Calculated properties

Formula  Space group  System  Method  Remark  Result
beta-ThSi2  -  neutral native Si interstitial (Si(i)), supercell size: 24 atoms  PBEsol  -  density of states within about 0.4 eV of the Fermi level 0.608 states/eV per atom
V4FeGe3  #15  substitutional Co on the Fe site (Co(Fe)), 1 out of 4  r2SCAN  -  density of states within about 0.4 eV of the Fermi level 0.715 states/eV per atom; largest spin moment on one atom 2.774 μB
La8Rh5Co  #82  -  WC  -  density of states within about 0.4 eV of the Fermi level 0.601 states/eV per atom
InCu3Au4Sn4  #12  -  HSE06  -  density of states within about 0.4 eV of the Fermi level 0.293 states/eV per atom
Nb3WSeTe7  Cm  Sb substituting for Nb (site 2 of 3), 1 in 9  optB88-vdW  -  density of states within about 0.4 eV of the Fermi level 0.627 states/eV per atom
Sr2Pd(001)  #62  19.3 Å thick  optPBE-vdW  -  density of states within about 0.4 eV of the Fermi level 0.561 states/eV per atom
UNi2P2  #139  neutral P monovacancy (V(P)), supercell size: 25 atoms  optPBE-vdW  -  density of states within about 0.4 eV of the Fermi level 1.282 states/eV per atom; spin polarisation near the Fermi level 47.86 %; net spin moment of the cell 7.908 μB; largest spin moment on one atom 1.601 μB
Sc3Cu2Zn  P-3m1  neutral Cu vacancy (site 3 of 3), 36-atom cell  HSE06  -  density of states within about 0.4 eV of the Fermi level 0.568 states/eV per atom
Sc2BiS  #166  substitutional Se on the S site (Se(S)), 1 out of 7  HSE06  -  density of states within about 0.4 eV of the Fermi level 0.377 states/eV per atom
CaNiSi3  #107  neutral Ni monovacancy (V(Ni)), supercell size: 25 atoms  r2SCAN+rVV10  -  density of states within about 0.4 eV of the Fermi level 0.284 states/eV per atom
hexagonal ScRuSi  -  substitutional Ga on the Si site (Ga(Si)) (9-fold site), 1 out of 9  rMS-RPBEl  -  density of states within about 0.4 eV of the Fermi level 0.261 states/eV per atom
Ti6MoFe  #69  -  r2SCAN  -  density of states within about 0.4 eV of the Fermi level 1.296 states/eV per atom
Co4NiCu  P-6  Pd substituting for Cu, 1 in 6  vdW-DF2  -  density of states within about 0.4 eV of the Fermi level 1.072 states/eV per atom; spin polarisation near the Fermi level -65.98 %; largest spin moment on one atom 1.629 μB
V2NiSi2  C2/m  Fe substituting for Ni, 1 in 6  r2SCAN  -  density of states within about 0.4 eV of the Fermi level 0.639 states/eV per atom
HfZrV2C3N  #10  -  HISS+SOC  doubtful: the cells may differ in a second way, such as a distortion that only some of them made, so their differences needn't come from the stated change  density of states within about 0.4 eV of the Fermi level 0.281 states/eV per atom
Pt3In2  #194  substitutional Al on the In site (Al(In)) (site 1 of 3), 1 out of 16  r2SCAN+SOC  doubtful  density of states within about 0.4 eV of the Fermi level 0.238 states/eV per atom